Simulation summary

Task: estimate the HSE06 ΔSCF on r2SCAN geometries result for an In atom (neighbours O at 2.07, 2.11 and 2.18 Å; H at 1.70 Å; nearest metal Ga at 3.32 Å; 1.7 Å from the defect) at interstitial H (charge -1; as H on metal; nearest metals In at 1.7 Å, Zn at 2.5 Å, Ga at 2.7 Å, Ga at 2.7 Å and Ga at 3.6 Å) in a-InGaZnO₄ cooled at a rate of 3 × 10¹² K/s (remark: not checked against measurements; a learned potential made the glass; usually not the lowest form at this charge; includes a lasting rearrangement of the glass; without the cell's charged background, about 0.2 eV higher per unit of positive charge).
Answer: In 3d core-level binding energy shift relative to the In average in the defect-free film 0.57 eV